First-principles data

According to HSE06@PBE, Al1 Ga1 In1 Sb3 (Imm2, No. 44) has a theoretical band gap of 0.84 eV.
At the PBEsol level, Br3 Rb1 Zr1 (P6$_{3}$/mmc, No. 194) ([1$\bar{1}$00], [11$\bar{2}$0] shear strain component = +3%) shows a theoretical band gap of 0.00 eV.
According to rSCAN, Sn3Si (P-4m2) has a theoretical band gap of 0.00 eV.
According to rSCAN, Fe2Co3Pt3 (P-4m2) (+1.6% biaxial strain in the (001) plane) has a theoretical band gap of 0.00 eV.